DFT results

* Ga0.7Tb0.3O1.5/4H-SiC insulator-semiconductor interface: dielectric-dependent PBE0 (remark: a learned potential made the glass; 4f levels left out) theoretical insulator gap 5.102 eV
* Si0.6Ge0.4O2/MoS2 monolayer insulator-semiconductor interface: dielectric-dependent PBE0 (remark: a learned potential made the glass; this method failed its lab check) theoretical insulator gap 8.542 eV
* Hf0.8Zr0.2O2/Si insulator-semiconductor interface: dielectric-dependent PBE0 (remark: a learned potential made the glass; this method failed its lab check) theoretical insulator gap 6.066 eV
* amorphous LaPO4 on 4H-SiC: dielectric-dependent PBE0 (remark: a learned potential made the glass) theoretical insulator gap 7.495 eV
* amorphous Si0.8Al0.2O0.76N0.76 on Si3Ge: dielectric-dependent PBE0 (remark: a learned potential made the glass; this method failed its lab check) theoretical insulator gap 6.114 eV
* Si0.6La0.4O1.8/Si insulator-semiconductor interface: dielectric-dependent PBE0 (remark: a learned potential made the glass; this method failed its lab check) theoretical insulator gap 7.354 eV
* TiO2/Si insulator-semiconductor interface: dielectric-dependent PBE0 (remark: a learned potential made the glass; this method failed its lab check) theoretical insulator gap 4.660 eV
* PrO0.91N0.39/Si insulator-semiconductor interface: dielectric-dependent PBE0 (remark: a learned potential made the glass; this method failed its lab check; 4f levels left out) theoretical insulator gap 2.898 eV
* Hf0.6Ta0.4O2.2/Ga2AsP insulator-semiconductor interface: dielectric-dependent PBE0 (remark: a learned potential made the glass; this method failed its lab check) theoretical insulator gap 5.910 eV
* Er0.7Si0.3O1.65/WS2 monolayer insulator-semiconductor interface: dielectric-dependent PBE0 (remark: a learned potential made the glass; this method failed its lab check; 4f levels left out) theoretical insulator gap 6.481 eV
* amorphous Be0.9Hf0.1O1.1 on Si: dielectric-dependent PBE0 (remark: a learned potential made the glass; this method failed its lab check) theoretical insulator gap 7.663 eV
* Ga2Sr2O5/Si insulator-semiconductor interface: dielectric-dependent PBE0 (remark: a learned potential made the glass; this method failed its lab check) theoretical insulator gap 5.260 eV
* B2Hf2O7/InP insulator-semiconductor interface: dielectric-dependent PBE0 (remark: a learned potential made the glass; this method failed its lab check) theoretical insulator gap 7.323 eV
* amorphous Si0.7Zn0.3O1.7 on 4H-SiC: dielectric-dependent PBE0 (remark: a learned potential made the glass) theoretical insulator gap 7.600 eV
* Mg0.5Ta0.5O1.27N0.32/4H-SiC insulator-semiconductor interface: dielectric-dependent PBE0 (remark: a learned potential made the glass) theoretical insulator gap 4.863 eV
* Ga0.8Mg0.2O1.4/Si insulator-semiconductor interface: dielectric-dependent PBE0 (remark: a learned potential made the glass; this method failed its lab check) theoretical insulator gap 4.903 eV
* Hf0.6Mg0.4O1.37N0.15/4H-SiC insulator-semiconductor interface: dielectric-dependent PBE0 (remark: a learned potential made the glass) theoretical insulator gap 5.424 eV
* Ga0.9Hf0.1O1.55/InP insulator-semiconductor interface: dielectric-dependent PBE0 (remark: a learned potential made the glass; this method failed its lab check) theoretical insulator gap 4.871 eV
* Y0.7Sc0.3O1.09N0.27/Ge insulator-semiconductor interface: dielectric-dependent PBE0 (remark: a learned potential made the glass; this method failed its lab check) theoretical insulator gap 4.187 eV
* amorphous Mg0.6Al0.4O0.87N0.22 on 4H-SiC: dielectric-dependent PBE0 (remark: a learned potential made the glass) theoretical insulator gap 4.898 eV
* Be2Ta2O7/4H-SiC insulator-semiconductor interface: dielectric-dependent PBE0 (remark: a learned potential made the glass) theoretical insulator gap 6.199 eV
* Sm0.7Si0.3O1.65/GaN insulator-semiconductor interface: dielectric-dependent PBE0 (remark: a learned potential made the glass; 4f levels left out) theoretical insulator gap 6.104 eV
* Hf0.9Mg0.1O1.9/4H-SiC insulator-semiconductor interface: dielectric-dependent PBE0 (remark: a learned potential made the glass) theoretical insulator gap 5.992 eV
* amorphous HfSnO4 on GaN: dielectric-dependent PBE0 (remark: a learned potential made the glass) theoretical insulator gap 4.340 eV